Simulation summary

When KV3O6 (space group P1) is calculated with r²SCAN+U (remark: the magnetic order is undecided), the net magnetic moment μ is 0.40 μB/atom.
We ran HSE on PdI2Br2 (space group Pbam) and found that its theoretical Eg (direct) is 0.24 eV.
We ran r²SCAN on CsKTe (space group F-43m) and found that its formation energy per atom is -1.20 eV per atom.
We ran GGA-PBEsol on CsLiAu2S2 (space group Cmme) and found that its formation energy per atom is -0.73 eV per atom.
We ran r²SCAN+rVV10 on RbTlBr4 (space group I41/a) and found that its incompressibility is 14 GPa.
When Li2Y3CuGe3 (space group R3m) is calculated with r²SCAN, the incompressibility is 75 GPa.
We ran GGA-PBE on Rb3Ca2H6 (space group I4/mmm) and found that its largest local moment is 0.06 μ_B, its magnetization is 0.04 T, its abs(P(EF)) is 11 % and its ferromagnetic stabilization energy relative to the lowest competing magnetic order is 18 meV per magnetic atom.
When Sc3Bi (space group Pm-3m) is calculated with GGA-PBE, the volume is 24.0 Å³ per atom.
We ran r²SCAN on NiTeSe (space group P3m1) and found that its net magnetic moment μ is 0.00 μB/atom.
We ran GGA-PBE on HgMnF6 (space group R-3) and found that its largest local moment is 2.38 μ_B, its magnetization is 0.30 T and its ferromagnetic stabilization energy relative to the lowest competing magnetic order is 1 meV per magnetic atom.
We ran GGA-PBE on RbFeSi2O6 (space group Fdd2) and found that its formation energy per atom is -2.25 eV per atom.
When BaDy2NiO5 (space group Immm) is calculated with GGA-PBE, the density is 8.00 g cm⁻³ and the decomposition energy (negative if stable) is 85 meV per atom.